r²SCAN on r²SCAN+rVV10 geometries gives a surface Mo atom (bonded to 2 O and 10 Mo, and to Si of the adsorbate; 1.1 Å below the adsorbate-free surface's top heavy atom) beside intact adsorbed Si2H6 on Mo(110) slab with a p(2×1) array of O adatoms in threefold-coordinated hollows (½ monolayer) (coverage 0.89 per nm²) (remark: partly dissociated, with a bond stretched by over 18%) a ground-state Bader charge of Mo of 0.64 e and a Bader atomic charge q(Mo) in the core-hole final state, hole charge counted of 0.17 e.

r²SCAN on r²SCAN+rVV10 geometries predicts that a Mo atom (in F4HMoO; bonded to 4 F and O, and to 2 O of the surface) of the adsorbed product of the step O-MoF5* + H2O → O-MoF4(OH)* + HF (earlier: MoF6 binds at O-H and loses F as HF) on hydroxylated (-111) face of monoclinic-phase HfO2 bearing 2.3 terminal and 2.3 bridging OH groups per square nanometer (coverage 0.76 per nm²) (remark: the product may have lower forms; less sure, as electrons probably drifted into a level that the hole pulls down) has a Bader atomic charge q(Mo) in the core-hole final state, hole charge counted of 2.61 e and a Bader electrons gained by the adsorbate upon core-hole creation (overestimates the charge transfer) of 0.79.

DFT-r2SCAN predicts that Mo migration by the vacancy mechanism in TiB2 (P6/mmm) (on Ti's site, paired with a vacancy of Ti) has a QB(Mo, TS) from Bader charge analysis of 0.88 e, a local magnetic moment on Mo in the transition state of 0.0 μB, a V_rel (saddle point) of 5.6 Å3, a nearest molybdenum-boron distance at the transition state of 2.05 Å and a nearest molybdenum-titanium distance at the transition state of 2.42 Å.

r²SCAN on r²SCAN+rVV10 geometries gives a Mo atom (in Cl3HMoO; bonded to O and 3 Cl, and to O of the surface) of the adsorbed product of the step O-MoCl4* + H2O → O-MoCl3(OH)* + HCl (earlier: MoCl5 binds at O-H and loses Cl as HCl) on hydroxylated α-Al2O3(0001) surface with 15.3 bridging OH groups per nm² (coverage 0.73 per nm²) (remark: the product may have lower forms; less sure, as electrons probably drifted into a level that the hole pulls down) a Bader atomic charge q(Mo) in the core-hole final state, hole charge counted of 1.99 e, a local spin moment of Mo in the presence of the core hole of 0.86 μB and a Bader electrons gained by the adsorbate upon core-hole creation (overestimates the charge transfer) of 0.47.

r²SCAN on r²SCAN+rVV10 geometries predicts that a Mo atom (bonded to 2 O and 2 Cl, and to O of the surface) of intact adsorbed MoO2Cl2 on Ir(111) surface with a 1/4 ML (2×2) oxygen overlayer in fcc hollow sites (coverage 0.98 per nm²) (remark: a bond of the surface opens) has a ground-state Bader charge of Mo of 2.48 e, a Bader atomic charge q(Mo) in the core-hole final state, hole charge counted of 2.06 e and a Bader electrons gained by the adsorbate upon core-hole creation (overestimates the charge transfer) of 1.09.

DFT-r2SCAN predicts that an extra Mo atom in amorphous HfAl2O5 (charge +3, mean over cells' lowest sites) (remark: a learned potential made the glass) has a net atomic charge of Mo from Bader analysis of 1.88 e and a net spin magnetization of 3 μB.

DFT-r2SCAN predicts that an extra Mo atom in hydrogenated amorphous silicon nitride (SiN:H) with 20% H (charge +2, mean over cells' lowest sites) (remark: the glass is a bond-switching model) has a net atomic charge of Mo from Bader analysis of 1.28 e and a net spin magnetization of 2 μB.